Calculated properties

1. NbTe2, 2D slab: MS2 E_vac − E_F 4.71 eV
2. MoReS4, sheet: MS2 E_vac − E_F 4.62 eV
3. HfBiCl, 2D slab, +1% in-plane biaxial strain: DFT (PBE) (remark: doubtful) E_vac − E_F 3.82 eV
4. NbWS2Se2, sheet, +0.8% biaxial strain in its plane: DFT (PBE) (remark: doubtful) E_vac − E_F 5.42 eV
5. NbSSe, 2D slab, +0.75% in-plane biaxial strain: DFT-LDA (remark: doubtful) E_vac − E_F 5.92 eV
6. ordered Ta2Se0.5Te0.5, 2D slab, +0.75% in-plane uniaxial strain perpendicular to the shortest lattice vector: DFT (PBEsol) E_vac − E_F 3.89 eV
7. TaAsCl, sheet, +0.8% uniaxial strain along a shortest lattice vector: AM05 (remark: doubtful: the cells may differ in a second way, such as a distortion that only some of them made, so their differences needn't come from the stated change) E_vac − E_F 4.91 eV
8. TaPtS4, 2D slab: DFT (PBE) E_vac − E_F 5.16 eV
9. SnSeTe, sheet: hybrid DFT (HSE06) (remark: doubtful: this k-mesh is coarse for a metal) E_vac − E_F 5.27 eV
10. TiSeTe, 2D slab, at the lattice parameters of HfSeTe: DFT (PBE) (remark: doubtful) E_vac − E_F 4.97 eV
11. HfSnSe4, 2D slab, uniaxial Δa/a_0 = +1%, with a the shortest lattice vector: DFT-LDA E_vac − E_F 6.20 eV
12. ordered W0.5Mo0.5Te2, 2D slab, uniaxial Δa/a_0 = -1%, with a the shortest lattice vector: DFT (r2SCAN) E_vac − E_F 4.59 eV
13. Hf3TiSe8, sheet: DFT (PBEsol) E_vac − E_F 5.27 eV
14. C, 2D slab: PBE+D3(BJ) E_vac − E_F 4.25 eV
15. HfSnSe2Te2, 2D slab: DFT (PBE) (remark: doubtful) E_vac − E_F 5.42 eV
16. SnTaVS6, 2D slab: DFT (r2SCAN) (remark: doubtful) E_vac − E_F 5.77 eV